DFT results

formula & space group & theory & result \\
\hline
Al7Pd4Ba3 & C2/m, No. 12 & r2SCAN meta-GGA & mean Bader charge (Ba) 1.18 e; mean Bader charge (Pd) -2.23 e; mean Bader charge (Al) 0.77 e \\
MnCd2S3 & Cm, No. 8 & r2SCAN meta-GGA & mean Bader charge (Cd) 0.94 e; mean Bader charge (Mn) 1.24 e; mean Bader charge (S) -1.04 e \\
ZnCu2Y3 & P4/mmm, No. 123 & r2SCAN meta-GGA & mean Bader charge (Y) 1.50 e; mean Bader charge (Cu) -1.53 e; mean Bader charge (Zn) -1.42 e \\
PdHgK2F6 & P21/c, No. 14 & r2SCAN meta-GGA & mean Bader charge (K) 0.90 e; mean Bader charge (Hg) 1.29 e; mean Bader charge (Pd) 1.08 e; mean Bader charge (F) -0.70 e \\
Au2GaSb & R3m & r2SCAN meta-GGA & mean Bader charge (Au) -0.59 e; mean Bader charge (Ga) 0.69 e; mean Bader charge (Sb) 0.49 e \\
C4H14Br4N2Pd & P21/c & r2SCAN+rVV10 & mean Bader charge (N) -1.12 e; mean Bader charge (H) 0.23 e; mean Bader charge (Pd) 0.48 e; mean Bader charge (C) 0.15 e; mean Bader charge (Br) -0.50 e \\
Bi2ScAlO6 & P21/c & r2SCAN meta-GGA & mean Bader charge (Bi) 1.94 e; mean Bader charge (Sc) 2.08 e; mean Bader charge (Al) 2.59 e; mean Bader charge (O) -1.42 e \\
Ti2RuCu & P4/mmm & r2SCAN meta-GGA & mean Bader charge (Ti) 1.35 e; mean Bader charge (Ru) -1.71 e; mean Bader charge (Cu) -1.00 e \\
Mo3Sc4 & Cmme, No. 67 & r2SCAN meta-GGA & mean Bader charge (Sc) 1.16 e; mean Bader charge (Mo) -1.55 e \\
Ca(N3)2·2H2O & P21/c, No. 14 & r2SCAN+rVV10 & mean Bader charge (Ca) 1.66 e; mean Bader charge (O) -1.29 e; mean Bader charge (N) -0.26 e; mean Bader charge (H) 0.62 e \\
SrBaK2I6 & R3, No. 146 & r2SCAN+rVV10 & mean Bader charge (K) 0.84 e; mean Bader charge (Ba) 1.52 e; mean Bader charge (Sr) 1.56 e; mean Bader charge (I) -0.79 e \\
Sn2Ga2Au7Ca & Cmmm, No. 65 & r2SCAN meta-GGA & mean Bader charge (Ca) 1.43 e; mean Bader charge (Au) -0.58 e; mean Bader charge (Ga) 0.64 e; mean Bader charge (Sn) 0.67 e \\
RhAgNa2F8 & Cmmm, No. 65 & r2SCAN meta-GGA & mean Bader charge (Na) 0.91 e; mean Bader charge (Ag) 1.25 e; mean Bader charge (Rh) 2.05 e; mean Bader charge (F) -0.64 e \\
Cu2BaSi2 & Cmcm, No. 63 & r2SCAN meta-GGA & mean Bader charge (Ba) 1.27 e; mean Bader charge (Cu) -0.31 e; mean Bader charge (Si) -0.33 e \\
HoB4 (holmium tetraboride) & P4/mbm, No. 127 & r2SCAN meta-GGA & mean Bader charge (Ho) 1.72 e; mean Bader charge (B) -0.43 e \\
Ti3V3Au2 & Pmm2 & r2SCAN meta-GGA & mean Bader charge (Ti) 1.02 e; mean Bader charge (V) 0.49 e; mean Bader charge (Au) -2.26 e \\
Ta5N6 & P63/mcm, No. 193 & r2SCAN meta-GGA & mean Bader charge (Ta) 2.06 e; mean Bader charge (N) -1.71 e \\
Ga3LiCs2F12 & R-3m, No. 166 & r2SCAN meta-GGA & mean Bader charge (Cs) 0.95 e; mean Bader charge (Li) 0.93 e; mean Bader charge (Ga) 2.21 e; mean Bader charge (F) -0.79 e \\
Sc6Ag3Zn & P21/m & r2SCAN meta-GGA & mean Bader charge (Sc) 1.34 e; mean Bader charge (Ag) -1.99 e; mean Bader charge (Zn) -2.09 e \\
Ru5Ti3P4 & Pm, No. 6 & r2SCAN meta-GGA & mean Bader charge (Ti) 1.49 e; mean Bader charge (Ru) -0.30 e; mean Bader charge (P) -0.73 e \\
Y4ON3 & Pm-3m, No. 221 & r2SCAN meta-GGA & mean Bader charge (Y) 1.90 e; mean Bader charge (O) -1.55 e; mean Bader charge (N) -2.01 e \\
Al3GaZn4Sr2 & P-4m2, No. 115 & r2SCAN meta-GGA & mean Bader charge (Sr) 1.34 e; mean Bader charge (Zn) -0.94 e; mean Bader charge (Ga) -0.39 e; mean Bader charge (Al) 0.49 e \\
Sn3AuAs2 & Immm, No. 71 & r2SCAN meta-GGA & mean Bader charge (Au) -0.76 e; mean Bader charge (Sn) 0.74 e; mean Bader charge (As) -0.74 e \\
SnAcKO4 & I4mm, No. 107 & r2SCAN meta-GGA & mean Bader charge (K) 0.82 e; mean Bader charge (Ac) 2.27 e; mean Bader charge (Sn) 2.54 e; mean Bader charge (O) -1.41 e \\
Ni3AuSi6 & R-3m & r2SCAN meta-GGA & mean Bader charge (Ni) -0.98 e; mean Bader charge (Au) -0.58 e; mean Bader charge (Si) 0.58 e \\
Mg5Ag6Ga & Immm & r2SCAN meta-GGA & mean Bader charge (Mg) 1.56 e; mean Bader charge (Ag) -1.31 e; mean Bader charge (Ga) 0.04 e \\
SbAs3 & Pmmn & r2SCAN meta-GGA & mean Bader charge (Sb) 0.43 e; mean Bader charge (As) -0.14 e \\
C19H18ClNO & P-1 & r2SCAN+rVV10 & mean Bader charge (C) 0.05 e; mean Bader charge (H) 0.13 e; mean Bader charge (O) -1.18 e; mean Bader charge (N) -1.37 e; mean Bader charge (Cl) -0.77 e \\
SrY5 & Amm2 & r2SCAN meta-GGA & mean Bader charge (Sr) 0.92 e; mean Bader charge (Y) -0.18 e \\
Pd2EuLa & Amm2, No. 38 & r2SCAN meta-GGA & mean Bader charge (La) 1.40 e; mean Bader charge (Eu) 1.22 e; mean Bader charge (Pd) -1.31 e \\
Ba2Ca3InAl5 & P-6m2 & r2SCAN meta-GGA & mean Bader charge (Ba) 1.03 e; mean Bader charge (Ca) 1.29 e; mean Bader charge (In) -2.11 e; mean Bader charge (Al) -0.76 e \\
Sn3Au11Pd10 & P4mm, No. 99 & r2SCAN meta-GGA & mean Bader charge (Pd) -0.22 e; mean Bader charge (Au) -0.04 e; mean Bader charge (Sn) 0.87 e \\